Calculated properties

Ca₂Ni in Cmcm, (001) surface, t_film = 7.9 Å by LDA → density of states within about 0.2 eV of the Fermi energy 0.841 states/eV per atom
W₂SeTe₃ in Pm, sheet, layer count 4 by HSE06+D3(BJ) → density of states within about 0.2 eV of the Fermi energy 0.122 states/eV per atom
RuRh₈, (100) film, parent-cubic {110} orientation, thickness of about 8 Å, with replacement of the outermost rhodium by gold by PBEsol (remark: doubtful) → density of states within about 0.2 eV of the Fermi energy 1.376 states/eV per atom
Ba₂Ag in P3̄m1, (101̄0) surface, t_film = 8.2 Å by TM → density of states within about 0.2 eV of the Fermi energy 1.215 states/eV per atom
RuCo₂PtAl₄, (11-20) film, parent-cubic {110} orientation, thickness of about 8 Å, with replacement of the outermost aluminum by silicon by GAM → density of states within about 0.2 eV of the Fermi energy 0.560 states/eV per atom, spin polarization around the Fermi energy -9.73 %, largest on-site spin moment 0.893 μB
La₆CSb₂ in Fm3̄m, (111) surface, t_film = 5.8 Å by PBEsol → density of states within about 0.2 eV of the Fermi energy 1.690 states/eV per atom
LaAuGe in P6̄m2 by HSE06 → density of states within about 0.2 eV of the Fermi energy 0.458 states/eV per atom, ⟨vF⟩ 3.636 10⁵ m/s
Hf₃ZrC₂N₂ in R3m by r²SCAN+SOC → density of states within about 0.2 eV of the Fermi energy 0.222 states/eV per atom
HfTaN2 in P-3m1, (10-10) surface, 5.2 Å film by PBEsol → density of states within about 0.2 eV of the Fermi energy 0.484 states/eV per atom
Ni4S in P-421c, (001) surface, 7.5 Å film by r2SCAN → density of states within about 0.2 eV of the Fermi energy 1.256 states/eV per atom
Sc₄Zr₅ in I4/mmm, (110) surface, t_film = 13.5 Å by r²SCAN+D3(BJ)-ATM → density of states within about 0.2 eV of the Fermi energy 1.412 states/eV per atom
ThCr2Si2-type SrCo2Si2 in I4/mmm by PBEsol → density of states within about 0.2 eV of the Fermi energy 0.445 states/eV per atom